formula	symmetry	case	functional	remark	result
the reaction Co(tmeda)Cl* → CoCl* + tmeda* on Co/Si-terminated CoSi2(110)	-	tmeda: tetramethylethylenediamine	harmonic transition-state theory on rev-vdW-DF2	this method missed its lab check on barriers; DFT didn't follow the whole path	log10 of the rate constant of the forward reaction in s⁻¹ at 200 °C 3.9; log10 of the rate constant of the forward reaction in s⁻¹ at 300 °C 5.4; log10 of the rate constant of the forward reaction in s⁻¹ at 400 °C 6.5; log10 of the backward rate constant in site⁻¹ s⁻¹ at 300 °C and unit coverages -0.9
reaction Al(CH3)* → Al* + CH3* on Al/Rh-terminated RhAl(110) precovered with 4.0 Cl per nm²	-	1.01 nm² surface supercell	harmonic transition-state theory on rev-vdW-DF2	this method missed its lab check on clean surfaces' barriers; the barrier may be too high, as the path starts above the reactants' lowest state	log10 of the rate constant of the forward reaction in s⁻¹ at 200 °C -6.6; log10 of the rate constant of the forward reaction in s⁻¹ at 300 °C -3.3; log10 of the rate constant of the forward reaction in s⁻¹ at 400 °C -1.0
amorphous In2O3	-	O atom (bonded to 4 In; 3.36 Å from the defect) at an O vacancy (charge +2; the missing O was bonded to 4 In; nearest metals In at 2.4 Å, In at 2.4 Å, In at 2.4 Å, In at 2.5 Å and In at 3.1 Å)	LAK on r²SCAN geometries	such values missed their lab check; a learned potential made the glass	¹⁷O NMR quadrupolar coupling parameter C_Q 2.21 MHz
α-Al2O3	R-3c	Ru on Al's site, charge +2, spin 3/2, about C3 symmetry	hybrid DFT (HSE06)	-	net unpaired spin on all aluminum atoms combined 0.04 electrons; net unpaired spin on all oxygen atoms combined 0.86 electrons; net unpaired spin on all ruthenium atoms combined 2.10 electrons